Q: What does r²SCAN give for Rh2ZnTe (space group I4/mmm, no. 139)?
A: The magnetization M is 0.18 μB/atom.

Task: estimate the r2SCAN+rVV10 result for ZnIn8Al6SiP16 (space group P-4, no. 81).
Answer: formation energy -0.48 eV per atom